Compound; Symmetry; Case; Theory; Remark; Result
Y3Co2Zn; P4/mmm; (110) surface, 7.1 Å film; PBEsol; -; "density of states within about 0.2 eV of the Fermi level 0.872 states/eV per atom; largest spin moment on one atom 0.000 μB"
SrZn2F6; P-31m; (11-20) surface, 5.3 Å film; HSE06; -; computed smallest direct gap 6.966 eV
MnPd9Au2; P4/mmm; -; PBEsol; doubtful; spin polarisation near the Fermi level 5.82 %
VSn₃S₆Se₂; Cm, No. 8; -; LDA; -; largest spin moment on one atom 0.896 μB
CaPd₆Bi intermetallic; P4/mmm, No. 123; Eu_Ca defect, site fraction 1/4; PBEsol; -; substitution energy -0.3 eV
scandium niobium silicide (ScNbSi); P4/nmm, No. 129; -; optB86b-vdW; doubtful: it includes the strain energy of another functional's geometry; energy of formation -0.6 eV per atom
ordered In₀.₆₂₅Ga₀.₃₇₅Se₀.₆₂₅S₀.₃₇₅; P3m1, No. 156; neutral V_Ga defect (site 1 of 3), 48-atom cell, μi = μi(pure element); rVV10; -; defect formation energy 2.2 eV
TaNi₂Zn intermetallic; P4/mmm, No. 123; -; PBEsol; -; volume 13 Å³ per atom